Computed values

Compound & Symmetry & Case & Method & Remark & Result \\
\hline
Ni_5 cluster on the hydroxylated (-111) surface of monoclinic HfO2 with 2.3 nm⁻² terminal OH and 2.3 nm⁻² bridging OH & - & - & r2SCAN+rVV10 & this method missed its lab check; reactions weren't searched for, so a lower one may exist & energy of the surface-bond-breaking configuration relative to the lowest-energy intact configuration 0.16 eV \\
H diffusion along the coincidence interface of Rh(111) with N-terminated wurtzite AlN(000-1) & - & 4:3 coincidence cell, rotation angle 30°, AlN strained by -0.1% and -0.1% & RPBE & the same calculation in r2SCAN missed its lab check; an idealized interface & migration activation energy E_m of the H interstitial along [-101] 0.37 eV; migration activation energy E_m of the H interstitial along [1-21] 0.37 eV \\
bare (111) face of Cu & - & one impact of a neutral 25 eV Xe atom, launched straight down at a 0 K slab, toward a spot 0.1 Å from the highest Cu atom, on a line 0.10 Å from a top Cu and 1.36 Å from another Cu 2.1 Å below the top, depths counted down from the highest host atom, negative values lying above it & r2SCAN molecular dynamics & one trajectory, not a mean & slab kinetic energy at 1.3 fs 0.00 eV; slab kinetic energy at 11.6 fs 0.00 eV; slab kinetic energy at 22.3 fs 0.00 eV; slab kinetic energy at 33 fs 0.00 eV; slab kinetic energy at 44.2 fs 0.56 eV; slab kinetic energy at 49.4 fs 3.72 eV \\
4H-SiC & - & Ca atom occupying a C lattice site, 4H, C(h) site, q = +2, Ca off-site after relaxation & DFT-r2SCAN & rough, as its electronic state depends on the k-points & Ca off-centering distance d_off 0.97 angstrom \\
hydroxylated α-cristobalite SiO2(101) (single silanols, 4.9 OH/nm²) & - & band of the O-H stretch of weakly hydrogen-bonded OH bonded to Mg and Si (one mode per cell) at the reacting site after the step Mg-O-H* + HfCl4 → Mg-O-HfCl3* + HCl (earlier: MgCp2 binds at O-H and loses Cp as CpH, then H2O replaces the grafted group's Cp with OH, releasing CpH), computational cell 1.6 nm² in area & rev-vdW-DF2 & not checked against measurements; the product may have lower forms & absolute IR intensity A per cell (E-field perpendicular to the surface) 200 km/mol \\
reaction Al(N(CH3)2)2(Me-amd)* → Al(N(CH3)2)(Me-amd)* + N(CH3)2* on Al/Cu-terminated θ-CuAl2(101) & - & Me-amd: N,N'-dimethylacetamidinate & harmonic transition-state theory on optB88-vdW//rev-vdW-DF2 & the same calculation in rev-vdW-DF2 missed its lab check on barriers & log10 k_f(200 °C) in s⁻¹ 9.4; log10 k_f(300 °C) in s⁻¹ 10.5; log10 k_f(400 °C) in s⁻¹ 11.3; log10 of the site-normalized backward rate constant in s⁻¹ at unit coverages, 300 °C 5.2; log10 of the reaction probability per gas-surface collision at 300 °C 0.0 \\
substitutional Al on an Hf site near the amorphous HfO2/amorphous Al2O3 interface & - & 6-coordinated site (all O) in amorphous HfO2, 5.5 Å away from interface 2 & DFT-HSE06 & one site in one model; this method missed its lab check & isotropic part of the 17O hyperfine tensor at the atom with the largest spin, charge state 0 -62.1 MHz \\
RuCp2 adsorbed on hydroxylated tetragonal SrTiO3(001), SrO-ended, with 3.3 OH that bridge two Sr and 3.3 lattice OH per nm² & - & coverage 0.83 × 10¹⁴ cm⁻², molecular state & HSE06-D3//r2SCAN+rVV10 & not checked against measurements; the real surface's reconstruction is left out; the surface is metastable, as it has a lower form & adsorption energy, defined as E(adsorbate/surface) − E(surface) − E(free adsorbate) -1.04 eV \\
bare MgO(100) & - & ordered monolayer of the carboxylic acid C13H26O2 (R-COOH → RCOO* + H*, R = dodecyl, H* on a surface anion), 3.25 molecules per nm², 2 per cell & r2SCAN+rVV10 on rev-vdW-DF2 geometries & not checked against measurements & ΔE_rxn per molecule (vs uncoated surface + gas, negative if favourable) -2.50 eV \\
the reaction Ti(CH3CH(CH3)O)* → Ti* + CH3CH(CH3)O* on Si/Ti-terminated C54-TiSi2(131) (axes a < b < c) & - & - & harmonic transition-state theory on optB88-vdW//rev-vdW-DF2 & the same calculation in rev-vdW-DF2 missed its lab check on barriers & log10 k_f(200 °C) in s⁻¹ 5.8; log10 k_f(300 °C) in s⁻¹ 7.1; log10 k_f(400 °C) in s⁻¹ 7.9; log10 of the site-normalized backward rate constant in s⁻¹ at unit coverages, 300 °C 12.1 \\
Re & P63/mmc & unsupported (10-10) film with a thickness of 1.91 nm, made, 16 atomic layers, Re termination top and bottom, bulk-truncated d_12 = 0.80 Å & RPBE on rescaled r2SCAN geometries & this method missed its lab check on elements' work functions & electron work function 4.56 eV \\
Si–O bond-breaking reaction of H3PO4 with the hafnium silicate cluster SiF3-OHf(OH)3 in water & - & 3 additional explicit water molecules, 1 M etchant, associative mechanism & PBE0-D3(BJ)/SMD//B3LYP-D4 & this method missed its lab check; the metal has fewer neighbors than in many solids, so may react far more easily than its film; the metal may hold too few waters; forms with a further bridge, which can be much lower, were left out & maximum Gibbs energy rise from the reactants or any minimum to a later transition state at 25 °C 59.4 kJ mol⁻¹; lg(k/s⁻¹) per bond from Eyring theory at 25 °C and c(etchant) = 1 mol/L 2.4 \\
Ti2N & P42/mnm & bromine trapped by the nitrogen vacancy & PBEsol on rescaled r2SCAN geometries & not checked against measurements & base-10 logarithm of the number of vacancies per host atom needed to bind half of the bromine atoms at 100 °C -25.9; base-10 logarithm of the number of vacancies per host atom needed to bind half of the bromine atoms at 400 °C -14.1; base-10 logarithm of the number of vacancies per host atom needed to bind half of the bromine atoms at 800 °C -8.6 \\
bare (110) face of Mo & - & one impact of a neutral 35 eV Ar atom, launched straight down at a 0 K slab, toward a spot 0.1 Å from the highest Mo atom, on a line 0.10 Å from a top Mo and 1.47 Å from another Mo 2.1 Å below the top, depths counted down from the highest host atom, negative values lying above it & r2SCAN molecular dynamics & one trajectory, not a mean & net potential-energy increase ΔE_p after 1 fs -0.03 eV; net potential-energy increase ΔE_p after 6 fs -0.03 eV; net potential-energy increase ΔE_p after 11 fs 0.09 eV; net potential-energy increase ΔE_p after 16 fs 1.21 eV; net potential-energy increase ΔE_p after 21.4 fs 13.44 eV; net potential-energy increase ΔE_p after 25.2 fs 25.93 eV \\
initially bare Al(110), then modified (added O: 4.4 per nm²) & - & recoil ejection of AlO from the surface, kick along the outward normal to the group AlO as a whole with ligands that it shared with its neighbours, which has 1 Al-Al, 3 Al-O and 1 O-Al bonds to the surface and whose Al lies 0.94 Å below the highest atom, 0.90 nm² cell at 0 K & PBEsol on r2SCAN geometries & the same calculation in r2SCAN missed its lab check on differences between elements' cohesive energies & neutral AlO removal energy at frozen geometry 9.87 eV \\
NbP & I41md & free-standing 1.09 nm thick (112) film, 10 atomic layers, unlike faces with the top one Nb-terminated, with 3.4 H atoms/nm² adsorbed in an ordered layer on the top face, 300 K, current along [11-1] & DFT-r2SCAN & not checked against measurements; magnetic here, unlike the bulk, perhaps spuriously; functionals differ widely on its moments & ballistic-limit G/W (chemical potential shift Δμ = -0.2 eV) 1.81 G₀/nm; ballistic-limit G/W (chemical potential shift Δμ = -0.1 eV) 1.86 G₀/nm; ballistic-limit G/W (chemical potential shift Δμ = +0.1 eV) 2.17 G₀/nm; ballistic-limit G/W (chemical potential shift Δμ = +0.2 eV) 2.46 G₀/nm \\
the gas-phase dissociation GaCl2(hfac)⁺ → GaCl2⁺ + hfac & - & hfac: hexafluoroacetylacetonato & ωB97M-V//ωB97X-D3(BJ) & not checked against measurements & 0 K dissociation energy 2.38 eV \\
Ge4SeS3 & P-1 & Al in an interstitial position, ordered phase of the alloy & r2SCAN+rVV10 & - & Bader charge of the Al atom in charge state +3 2.33 e; Bader charge of the Al atom in charge state +2 2.25 e; Bader charge of the Al atom in charge state +1 2.27 e \\
amorphous Si3N4 surface with 4.3 F/nm² and 4.3 NH/nm² & - & etch step (*N)3SiF + CH3F(g) → (*N)2SiF2 + *N(CH3) (CH3F breaking the Si-N back bond), attack on the 1.80 Å bond of the Si with pre-reaction bonds to F (1.58 Å) and N (1.73, 1.77, 1.80 Å), in a cell of 1.16 nm² & r2SCAN+rVV10 & its edge-sharing tetrahedra may be unusually reactive; one patch of a glass that a learned potential made; one site of one small amorphous model; the surface is metastable, as it has a lower form & out-of-plane dipole change per cell with the reaction products still adsorbed (relative to the surface before reaction, positive outwards) -0.01 e Å \\
MgZn7Se8 & F-43m & H atom occupying a Se lattice site, ordered alloy, 16e, local environment 3Zn+1Mg, average bond 2.47 Å & DFT-r2SCAN & - & Bader charge of the H atom in charge state +1 -0.61 e; Bader charge of the H atom in charge state -1 -0.60 e \\
antimonselite (Sb2Se3) & - & Cl atom occupying a Se lattice site, 4c site, 3-fold coordinated by antimony, average site–Sb distance 2.76 Å & DD-RSH-CAM & a lower state may be missing; this method missed its lab check & upper limit of the stable charge-state range 1 e; lowest thermodynamically stable charge state -1 e \\
a-InGaZnO4 (cooling rate 3 K/ps) & - & In atom (bonded to 6 O; to 7 O without the defect; 3.25 Å from the defect) at an O vacancy (charge +2; the missing O was bonded to 2 In and 1 Ga; nearest metals Ga at 2.3 Å, In at 2.5 Å, Zn at 2.6 Å, In at 2.9 Å and Zn at 3.2 Å) & HSE06 on r2SCAN geometries & such values missed their lab check, which had only other elements; a learned potential made the glass; includes a lasting rearrangement of the glass & quadrupole coupling constant C_Q of ¹¹⁵In -84 MHz \\
the reaction Si3H8* → SiH3SiHSiH3* + H* on Si-terminated CoSi2(111) precovered with 3.6 CO per nm² & - & 1.12 nm² cell & rev-vdW-DF2 & not checked against measurements; an adsorbed state may be short-lived & reaction energy E_rxn, non-interacting separate adsorbates -0.66 eV \\
clean TiN(100) & - & one impact of a neutral 25 eV Ar atom, impinging along the normal, 0.1 Å off the middle of the widest gap between top atoms, lateral distances 1.40 Å and 1.58 Å to two N atoms at the top, 0 K slab & RPBE molecular dynamics & not checked against measurements; one trajectory, not a mean & max. Ar depth relative to the highest host atom (positive below, negative above) -0.43 angstrom; maximum kinetic energy of any recoiling slab atom 3.86 eV \\